amorphous InGaZnO4 (cooled at 3 K/ps), O atom (neighbours Zn at 1.97 Å (which has 4 O), In at 2.08 Å (5 O), In at 2.17 Å (6 O)), defect-free, quenched sample 1, 1 eV broadening, energy scale calibrated to ZnO's measured peak; LAK with a full core hole on r2SCAN geometries (remark: not checked against measurements; a learned potential made the glass); absolute height of the 1st of 3 peaks in the oxygen K-edge absorption spectrum 0.95 Mb; X-ray absorption cross-section σ at the 2nd of 3 O K-edge peaks 0.73 Mb; peak absorption cross section σ_peak at the oxygen K edge (3rd peak out of 3) 0.48 Mb